Crystal, Space group, Case, Method, Remark, Result
InGeTe3, R-3, electrons, r²SCAN + SOC, "The undoped crystal's own electrons and holes change the coefficient by 10 μV/K or more up to 10¹⁹ per cm³ at 900 K, and the second set's often at heavier doping and lower temperature too. Those values hang on the gap, and on giving electrons and holes the same relaxation time. r2SCAN usually makes a gap too narrow. HSE06 gives these bands a gap of 0.95 eV", Seebeck coefficient S at T = 900 K and doping concentration 1e+18 cm⁻³ -281 μV/K; Seebeck coefficient S at T = 900 K and doping concentration 1e+19 cm⁻³ -441 μV/K; Seebeck coefficient S at T = 900 K and doping concentration 1e+20 cm⁻³ -267 μV/K; Seebeck coefficient S at T = 900 K and doping concentration 1e+21 cm⁻³ -96 μV/K
CuGe2P3, "Cc, #9", -, r²SCAN + SOC, "The undoped crystal's own electrons and holes change the coefficient by 10 μV/K or more up to 10¹⁸ per cm³ at 300 K, up to 10¹⁹ at 600 K and up to 10²⁰ at 900 K, and the second set's often at heavier doping and lower temperature too. Those values, of which some even have their sign reversed, hang on the gap, and on giving electrons and holes the same relaxation time. r2SCAN usually makes a gap too narrow. HSE06 gives these bands a gap of 0.64 eV", Seebeck coefficient at zero doping and 300 K with 1/τ(E) ∝ DOS(E) -160 μV/K; Seebeck coefficient at zero doping and 600 K with 1/τ(E) ∝ DOS(E) -121 μV/K; Seebeck coefficient at zero doping and 900 K with 1/τ(E) ∝ DOS(E) -89 μV/K
GaWMoO6, Pc, -, r²SCAN+U, -, "single-axis rms displacement u_rms (Ga, 0 K) 0.036 angstrom; single-axis rms displacement u_rms (W, 0 K) 0.026 angstrom; single-axis rms displacement u_rms (Mo, 0 K) 0.031 angstrom; single-axis rms displacement u_rms (O, 0 K) 0.052 angstrom"
BT2, "C2, #5", -, r2SCAN, -, NLO coefficient d_powder 5.57 pm/V; maximum SHG coefficient d for parallel pump and harmonic polarizations 9.87 pm/V; Miller's delta 0.095 pm/V
YAuTe2, "R3m, #160", T = 300 K, r²SCAN+rVV10, -, median speed of heat-carrying phonons along the lowest-κ direction 0.93 km/s; median τ of heat-carrying phonons along the direction of lowest κ 100 ps
ordered In0.5Ga0.5Se0.5S0.5, "P-3m1, #164", T = 600 K, r²SCAN+rVV10, -, a-axis κph within one 100 nm crystallite 5.7 W/m-K; b-axis κph within one 100 nm crystallite 5.7 W/m-K; κL ∥ c (within one 100 nm grain) 0.44 W/m-K
titanium pyroarsenate, "P21/c, #14", -, r2SCAN, -, wavenumber of the most intense infrared band 823 cm-1; IIR of the strongest band 2265 km/mol; total IR intensity 12330 km/mol; wavenumber of the highest-lying longitudinal polar phonon 1004 cm-1
Sr8P5F, "I-4, #82", -, HSE06, -, ε∞ 6.46; refraction index 2.54; Δn 0.064; reflectance in the transparent region below the gap 0.189; electronic polarizability volume 59.2 Å³ per formula unit
antiperovskite Sr3PbO, -, CB electrons, r²SCAN + SOC, "The undoped crystal's own electrons and holes change the coefficient by 10 μV/K or more up to 10¹⁹ per cm³ at 300 K, up to 10²⁰ at 600 K and up to 10²⁰ at 900 K, and the second set's often at heavier doping and lower temperature too. Those values, of which some even have their sign reversed, hang on the gap, and on giving electrons and holes the same relaxation time. r2SCAN usually makes a gap too narrow. HSE06 gives these bands a gap of 0.02 eV", Seebeck coefficient S at T = 300 K and doping concentration 1e+18 cm⁻³ -25 μV/K; Seebeck coefficient S at T = 300 K and doping concentration 1e+19 cm⁻³ -159 μV/K; Seebeck coefficient S at T = 300 K and doping concentration 1e+20 cm⁻³ -67 μV/K; Seebeck coefficient S at T = 300 K and doping concentration 1e+21 cm⁻³ -23 μV/K
Sr2Cu2ZnO2S2, "I4/mmm, #139", holes, r²SCAN + SOC, -, Seebeck coefficient S at T = 600 K and doping concentration 1e+18 cm⁻³ 588 μV/K; Seebeck coefficient S at T = 600 K and doping concentration 1e+19 cm⁻³ 390 μV/K; Seebeck coefficient S at T = 600 K and doping concentration 1e+20 cm⁻³ 194 μV/K; Seebeck coefficient S at T = 600 K and doping concentration 1e+21 cm⁻³ 85 μV/K
La2CoAlO6, R-3, -, r²SCAN+U, -, calculated electronic band gap 2.7 eV
Li2Nb4O11, "C2/m, #12", -, r²SCAN+rVV10, has imaginary modes; without LO-TO splitting, highest phonon wavenumber at q = 0 (without LO–TO splitting) 990 cm-1
molysite (FeCl3), R-3, at 300 K, r²SCAN+U+rVV10, -, ω at 50% κph accumulation 49 cm-1; ω at 90% κph accumulation 126 cm-1
InGa2N3, "Cc, #9", CB electrons, r²SCAN + SOC, -, max. power factor/τ (T = 300 K) 1.3 ×10¹⁰ W/(m K² s); max. power factor/τ (T = 600 K) 3.7 ×10¹⁰ W/(m K² s); max. power factor/τ (T = 900 K) 6.7 ×10¹⁰ W/(m K² s)
palladium disulfide, "C2/m, #12", -, r²SCAN+rVV10, -, average on-site force constant of Pd 173 N/m; average on-site force constant of S 164 N/m
Sr2MnN3, "P-1, #2", T = 600 K, r2SCAN, -, heat-carrier mean free path (median) 14 nm; median heat-carrier speed 3.0 km/s; median lifetime of heat-carrying phonons 3.9 ps